DFT results

Task: estimate the vdW-DF2 result for Ca on the La site in LaPd<sub>5</sub>P in No. 123 (1 of 4 replaced).
Answer: electronic density of states near the Fermi level (within about 0.4 eV) 0.379 states/eV per atom